We ran hybrid DFT (HSE06) on the O_P–H_i complex in InP (charge +1, spin 1/2, about C3v symmetry, nucleus: In with 1 H at 2.42 Å and 3 P at 2.54 Å, 2.42 Å from the atom with the most spin) (remark: this charge is never the stable one) and found that its net unpaired spin inside the atomic Voronoi polyhedron is 0.237 electrons, its s-projected spin magnetization within the atom's PAW sphere is 0.056 electrons, its net p-electron spin within the atom's projector augmented-wave sphere is 0.224 electrons and its d contribution to the site's PAW-sphere spin magnetisation is 0.009 electrons.

We ran LAK with a full core hole on r2SCAN geometries on the O atom (of those within 4 Å) whose 1s level changes most at an O vacancy (charge +2) in a-InGaZnO4 (cooling rate 3 K/ps) (remark: such values missed their lab check; a learned potential made the glass; some sites aren't minima in HSE06; some sites include a lasting rearrangement of the glass) and found that its E_onset(defect) − E_onset(defect-free) for the O K edge of the same atom, averaged over the 4 sites bound to 2 In and 2 Ga is 0.20 eV, its edge-onset shift of the O K-edge X-ray absorption, same atom with versus without the defect, mean over 5 sites bonded to 2 In, 1 Ga and 1 Zn is 0.25 eV, its ΔE_onset(O K-edge), defect minus pristine at the same atom, mean of 3 sites bonded to 3 In is -0.81 eV, its edge-onset shift of the O K-edge X-ray absorption, same atom with versus without the defect, mean over 3 sites bonded to 1 In, 2 Ga and 1 Zn is 0.36 eV, its edge-onset shift of the O K-edge X-ray absorption, same atom with versus without the defect, mean over 4 sites bonded to 1 In, 1 Ga and 1 Zn is -0.51 eV and its edge-onset shift of the O K-edge X-ray absorption, same atom with versus without the defect, mean over 4 sites bonded to 1 In, 1 Ga and 2 Zn is -0.20 eV.

When the reaction SiH4* → SiH3* + H* on Rh(111) precovered with 1.3 hfac per nm² (1.57 nm² cell, hfac: hexafluoroacetylacetonate) is calculated with rev-vdW-DF2 (remark: this method missed its lab check on clean surfaces' barriers; no saddle, as the path falls straight to the products; further bonds break past the saddle), the ΔE from the separately adsorbed products to the top of the proposed path is 2.76 eV and the top of the proposed energy profile, with the gas-phase reactant as the zero of energy is -0.14 eV.

When the N adatom on Ru(10-10) (the most weakly bound atom of an adsorbed layer of 10.1 N atoms/nm² (7 per cell), with the others left on the surface, most stable site) is calculated with rev-vdW-DF2 (remark: metastable, as a structure with two adatoms bonded lies lower), the N z-coordinate relative to the top atoms of the clean slab (positive towards vacuum) is 0.98 angstrom, the shortest d(N–Ru) is 1.86 angstrom, the distance from N to its nearest N neighbor in the adlayer is 2.79 angstrom and the Bader charge on N is -0.75 e.

We ran RPBE on rescaled PBEsol geometries on a (354)-oriented Ni surface (Fm-3m) (unreconstructed, vicinal to (111)) (remark: not checked against measurements) and found that its surface energy σ is 1.90 J/m2. In experiments on Ni (Fm-3m), the mean surface energy is 1.94 J/m² (at melting point, in vacuum, zero creep).

When a Ga dangling bond (backed by three N) with Si in place of the Ga near the interface of SiO2 on GaN(1-100) (0.6 Å into the GaN from interface 1) is calculated with HISS (remark: one site in one model; shallow levels aren't counted), the equilibrium charge state with E_F = E_VBM of GaN is 2 e and the q(E_F = E_CBM), GaN is 0.00 e.

We ran DD-PBE0 on HSE06 geometries on B on Si's site next to interstitial K in α-quartz SiO2 (P3221) (charge +1, spin 1/2, about C1 symmetry, nucleus: K with 7 O at 2.44 to 2.93 Å, part of the defect, 2.44 Å from the atom with the most spin) (remark: the isotropic part lacks core polarization) and found that its isotropic ³⁹K hyperfine coupling a is -1.71 MHz and its anisotropic ³⁹K hyperfine constant b (A∥ = a + 2b) is 0.10 MHz.

We ran hybrid DFT (HSE06) on Ge on Si's site next to vanadium (V, which isn't a vacancy) on Si's site in 4H-SiC (P63mc) (4H polytype, charge 0, spin 1/2, on the hexagonal site of Si and the quasi-cubic site of Si, about Cs symmetry, nucleus: Ge with 4 C at 1.95 to 1.97 Å, part of the defect, 3.14 Å from the atom with the most spin) and found that its ⁷³Ge quadrupolar coupling constant is -7.26 MHz, its EFG asymmetry parameter η is 0.03, its net unpaired spin inside the atomic Voronoi polyhedron is -0.001 electrons and its net p-electron spin within the atom's projector augmented-wave sphere is -0.001 electrons.

We ran G0W0@ωB97X-D3(BJ)//ωB97X-D3(BJ) on gaseous RhMe(CO)4 (name: tetracarbonyl(methyl)rhodium) (remark: not checked against measurements) and found that its electron binding energy of occupied level 7, numbered downward from the highest with degenerate levels taken together is 16.1 eV, its electron binding energy of occupied level 8, numbered downward from the highest with degenerate levels taken together is 16.6 eV, its electron binding energy of occupied level 9, numbered downward from the highest with degenerate levels taken together is 19.1 eV, its electron binding energy of occupied level 10, numbered downward from the highest with degenerate levels taken together is 19.6 eV, its electron binding energy of occupied level 11, numbered downward from the highest with degenerate levels taken together is 21.9 eV and its electron binding energy of occupied level 12, numbered downward from the highest with degenerate levels taken together is 35.2 eV.

We ran r2SCAN with semicore states on an O atom (bonded to 4 Zn at 1.95 to 2.01 Å) in amorphous oxide of In and Zn in the atomic ratio 1:2 (defect-free, quenched sample 7) (remark: such values missed their lab check; a learned potential made the glass) and found that its electric quadrupole coupling constant C_Q of the O-17 nucleus is 2.66 MHz.

We ran r2SCAN+rVV10 on the reaction Al-O + HCl → Al-Cl + H-O of one molecule with one Al-O bond in amorphous Al3O3N (at one 1.95 Å bond picked for a low transition state, with the attacked Al bonded to 4 O and 1 N, and the leaving O to 3 Al at angles of 109° and 138° to the bond) (remark: a learned potential made the glass; other bonds change too; the molecule falls apart with no barrier) and found that its ΔZPE of reaction (vs. free molecule + bare glass) is 0.17 eV.

When the Mg_C–O_C complex in C (Fd-3m) (charge +1, spin 3/2, about Cs symmetry, nucleus: Mg with 1 O at 1.72 Å and 10 C at 1.87 to 2.58 Å, part of the defect, 2.35 Å from the atom with the most spin) is calculated with hybrid DFT (HSE06) (remark: the ground state is unsure; the isotropic part lacks core polarization), the isotropic part of the ²⁵Mg hyperfine tensor is 7.13 MHz and the ²⁵Mg axial hyperfine parameter b (A∥ = a + 2b) is 1.61 MHz.

When an H atom (neighbours Zn at 1.71 Å (which has 3 O), Zn at 1.74 Å (3 O), Zn at 2.03 Å (3 O); nearest O at 2.66 and 2.83 Å) at an O vacancy holding two H (charge +2; as one H on metal and a hydroxyl; the missing O was bonded to 4 Zn; nearest metals Zn at 1.9 Å, Zn at 1.9 Å, Zn at 2.0 Å, Zn at 2.0 Å and Ga at 3.6 Å) in amorphous In-Ga-Zn oxide (In:Ga:Zn = 5:1:6) is calculated with DFT (r2SCAN) (remark: such values missed their lab check, which had only other elements; a learned potential made the glass; the sign means little, as η is near 1), the ²H quadrupole coupling C_Q (eQV_zz/h) is 0.040 MHz and the EFG asymmetry parameter η is 0.95.

When gaseous RuF4 (name: ruthenium tetrafluoride) is calculated with binary-encounter-Bethe (BEB) theory on G0W0 levels//ωB97X-D3(BJ) (remark: not checked against measurements), the peak total electron-impact ionisation cross-section is 9.33 Å² and the electron ionization (EI) cross-section peak energy is 113 eV.

We ran PBE0-D3(BJ)/SMD//B3LYP-D4 on the cleavage of the Si–O bond by HF in water for the Si(OH)F2-OSiH3 cluster model of SiO2 (4 further explicit waters, etchant at 1 mol/L, an alternative to the lowest path found, associative path) (remark: this method missed its lab check) and found that its ΔG‡ at 25 °C (maximum rise in G from the reactants or any prior minimum) is 41.6 kJ/mol.

We ran r2SCAN-D4/SMD//B3LYP-D4 on the aqueous-phase Si-O bond breaking of the silylated oxide or low-k film cluster model Si(OH)3-OSi(CH3)3 by H3PO4 (3 further explicit waters, etchant at 1 mol/L, associative path) (remark: this method missed its lab check; the change with temperature is unreliable) and found that its per-bond log10 TST rate (rate in s⁻¹) for 1 M etchant at T = 80 °C is 0.7 and its per-bond log10 TST rate (rate in s⁻¹) for 1 M etchant at T = 160 °C is 0.9.